DFT results

amorphous gallium zinc oxide with an atomic Ga:Zn ratio of 1:2, O atom (neighbours Zn at 1.87 Å (which has 4 O), Zn at 1.88 Å (4 O), Zn at 1.93 Å (4 O); 2.84 Å from the defect) at an O vacancy with one H 3.9 Å away (charge -1; as H on metal; the missing O was bonded to 4 Zn; the metals nearest to the vacant site are Zn at 1.6 Å, Zn at 1.8 Å, Zn at 1.9 Å, Zn at 2.1 Å and Zn at 2.9 Å) by r2SCAN ΔSCF (remark: not checked against measurements; a learned potential made the glass; it may ionize in a larger cell; metals trap two of the electrons, and in HSE06 such forms are almost never as stable as charge +1; without the cell's charged background, about 0.2 eV higher per unit of positive charge) -> XPS chemical shift ΔE_b of the O 1s level relative to its mean in the defect-free film -0.80 eV
amorphous InGaZnO4 capped with amorphous HfO2, O atom (bonded to 3 Ga at 1.88 to 2.00 Å; 2.9 Å from the defect's centre; 4.8 Å into the amorphous InGaZnO4 from the other interface) at an O vacancy (charge 0; 6.5 Å into the amorphous InGaZnO4 from the interface) in a stack by PBEsol ΔSCF on HSE06 geometries (remark: atoms' shifts narrowly missed their lab check; one small model of the interface) -> XPS binding-energy shift of O 1s from the same atom's defect-free value -0.35 eV, contribution of initial-state effects to the oxygen 1s XPS shift compared with the same atom without the defect -0.09 eV, screening part of the defect-induced O 1s core-level shift (same atom, with vs. without the defect) -0.26 eV
monoclinic HfO2 (P21/c), S on O's site, charge +4, on the O site with 3 Hf at 2.04 to 2.14 Å, atom: O with 1 S at 1.63 Å and 3 Hf at 2.21 to 2.40 Å, 1.6 Å from the defect by HSE06 ΔSCF on r2SCAN geometries (remark: such values missed their lab check; metastable, as the same atoms form a lower defect) -> O 1s XPS chemical shift vs. the equivalent site in the defect-free crystal 3.44 eV, ΔE_B(O 1s) relative to the perfect-crystal O site average 3.18 eV
amorphous SiO2 between Mo(110) electrodes with 1.8 more O per nm², O atom (bonded to 2 Si at 1.62 Å with an angle of 126°; 3.4 Å from the defect's centre; 4.2 Å into the amorphous SiO2 from the electrode's outer plane) at interstitial F (1.7 Å into the amorphous SiO2 from the electrode's outer plane) in a stack by r2SCAN ΔSCF (remark: atoms' shifts narrowly missed their lab check; one small model of the interface; the stack has a lower, rebuilt form) -> XPS binding-energy shift of O 1s from the same atom's defect-free value -0.04 eV
sandwich of non-crystalline SiO2 between ruthenium (0001) slabs enriched in oxygen by 1.1 atoms per nm², O atom (bonded to 1 Nb at 1.80 Å and 1 Ru at 2.05 Å with an angle of 98°; bonded to the added Nb; 2.1 Å into the amorphous SiO2 from the electrode's outer plane) at Nb on Si's site (2.5 Å into the amorphous SiO2 from the electrode's outer plane) in a stack by LAK ΔSCF on r2SCAN geometries (remark: atoms' shifts narrowly missed their lab check; one small model of the interface) -> XPS binding-energy shift of O 1s from the same atom's defect-free value 0.46 eV
SiO2/Si(001) stack, O atom (bonded to 2 Si at 1.59 to 1.65 Å with an angle of 168°; 3.1 Å from the defect's centre; 1.0 Å into the Si from the interface) at a Si dangling bond (backed by three Si, a model of the Pb1 centre) with added O (charge +1; 0.8 Å into the Si from the interface) in a stack by HSE06 ΔSCF (remark: atoms' shifts narrowly missed their lab check; one small model of the interface; the defect has rebonded away from its first site; includes this model's interface dipole) -> core-level shift (CLS) of O 1s from its mean binding energy inside the pristine (defect-free) amorphous SiO2 -0.85 eV
amorphous indium zinc oxide with an atomic In:Zn ratio of 1:2, O atom (of a hydroxyl; neighbours In at 2.17 Å (which has 5 O), In at 2.33 Å (6 O), In at 2.34 Å (5 O); H at 0.970 Å; 0.97 Å from the defect) at interstitial H (charge +1; as a hydroxyl; nearest metals In at 2.5 Å, In at 2.5 Å, In at 2.6 Å, In at 2.7 Å and In at 3.5 Å) by r2SCAN ΔSCF (remark: a learned potential made the glass; includes a lasting rearrangement of the glass; without the cell's charged background, about 0.2 eV higher per unit of positive charge) -> XPS chemical shift ΔE_b of the O 1s level relative to its mean in the defect-free film 1.79 eV
amorphous In-Ga oxide (In:Ga = 3:1), O atom (neighbours In at 2.06 Å (which has 6 O), In at 2.11 Å (6 O), In at 2.13 Å (6 O); 3.42 Å from the defect) at an O vacancy with one H 2.3 Å away (charge -1; as H on metal; the missing O was bonded to 3 In; the metals nearest to the vacant site are In at 1.3 Å, In at 2.0 Å, In at 2.5 Å, In at 3.7 Å and In at 3.8 Å) by LAK ΔSCF on r2SCAN geometries (remark: not checked against measurements; a learned potential made the glass; the structure isn't a minimum in HSE06; it may ionize in a larger cell; metals trap two of the electrons, and in HSE06 such forms are almost never as stable as charge +1; without the cell's charged background, about 0.2 eV higher per unit of positive charge) -> XPS chemical shift ΔE_b of the O 1s level relative to its mean in the defect-free film -0.73 eV